Simulation summary

crystal, case, functional, remark, "shortest interfacial O-Zr bond, adsorbate O to substrate Zr [Å]", "shortest interfacial Ti-O bond, adsorbate Ti to substrate O [Å]", largest Δd(Ti-O) on adsorption [Å], largest Δd(C-O) on adsorption [Å]
Ti(OiPr)4 adsorbed on bare monoclinic ZrO2(-111), "coverage 0.56 per nm², intact", r²SCAN+rVV10, "at best metastable, as a reacted form is lower in r2SCAN+rVV10", 2.26, 1.96, 0.148, 0.034